First-principles data

formula & symmetry & case & method & remark & result \\
\hline
CSi & F-43m & Ni on Si's site at the Si core of the 90° Shockley partial, Burgers vector 1/6⟨112⟩, line along ⟨110⟩, glide plane (111), core structure: glide set, with the double-period reconstruction, one defect per 12.3 Å of line & HSE06 on r2SCAN geometries & the same calculation in r2SCAN missed its lab check in Si & defect–dislocation binding energy at EF = EV + 0.64 eV, positive for attraction 3.24 eV; defect–dislocation binding energy at EF = EV + 2.23 eV, positive for attraction 1.91 eV \\
AsGa & F-43m & Si on Ga's site at the As core of the Lomer edge dislocation, Burgers vector 1/2⟨110⟩, line along ⟨110⟩, glide plane (001), core structure: 5/7 ring, one defect per 16.0 Å of line & HSE06 on r2SCAN geometries & the same calculation in r2SCAN missed its lab check in Si; includes the potential of a charged line, which depends on the cell; the crystal between the cell's cores is strongly sheared & defect–dislocation interaction energy at defect charge q = +1, with attraction counted as positive 0.25 eV \\
AlN & P63mc & H on N's site at the threading mixed (a+c) dislocation, Burgers vector 1/3⟨11-23⟩, line along [0001], glide plane (1-100), lowest core structure found, one defect per 10.0 Å of line & dielectric-dependent r2SCAN hybrid on r2SCAN geometries & the same calculation in r2SCAN missed its lab check in Si; the core shifts or is rebuilt, so it depends on the defects' spacing; may not be converged with the cell's size & defect–dislocation interaction energy at defect charge q = +2, with attraction counted as positive 3.60 eV \\
InP & F-43m & S on P's site at the P core of the Lomer edge dislocation, Burgers vector 1/2⟨110⟩, line along ⟨110⟩, glide plane (001), core structure: 5/7 ring, one defect per 16.7 Å of line & HSE06 on r2SCAN geometries & the same calculation in r2SCAN missed its lab check in Si; includes the potential of a charged line, which depends on the cell; the crystal between the cell's cores is strongly sheared & defect–dislocation interaction energy at defect charge q = +1, with attraction counted as positive 0.19 eV \\
Si & Fd-3m & Ta on Si's site at the perfect 60° dislocation, Burgers vector 1/2⟨110⟩, line along ⟨110⟩, glide plane (111), core structure: glide set, with a 5/7 ring and its core atoms paired along the line, one defect per 15.4 Å of line & r²SCAN & this method missed its lab check & defect–dislocation binding energy at EF = EV + 0.21 eV, positive for attraction 1.94 eV; defect–dislocation binding energy at EF = EV + 0.34 eV, positive for attraction 1.81 eV \\
Ge & Fd-3m & interstitial F at the Lomer edge dislocation, Burgers vector 1/2⟨110⟩, line along ⟨110⟩, glide plane (001), core structure: 5/7 ring, one defect per 16.1 Å of line & r²SCAN & this method missed its lab check in Si; the crystal between the cell's cores is strongly sheared & defect–dislocation interaction energy at defect charge q = -1, with attraction counted as positive 0.92 eV \\
GaP & F-43m & Si on Ga's site at the perfect screw dislocation, Burgers vector 1/2⟨110⟩, line along ⟨110⟩, core structure: glide set, reconstructed with a double period, one defect per 15.4 Å of line & r²SCAN & this method missed its lab check in Si & defect–dislocation interaction energy at defect charge q = +1, with attraction counted as positive 0.19 eV \\
C & Fd-3m & Ge on C's site at the Frank partial of interstitial type, Burgers vector 1/3⟨111⟩, line along ⟨110⟩, fault plane (111), core structure: 5/7 ring, with every atom fourfold, one defect per 10.1 Å of line & HSE06 on r2SCAN geometries & the same calculation in r2SCAN missed its lab check in Si & defect–dislocation interaction energy at defect charge q = 0, with attraction counted as positive 4.02 eV \\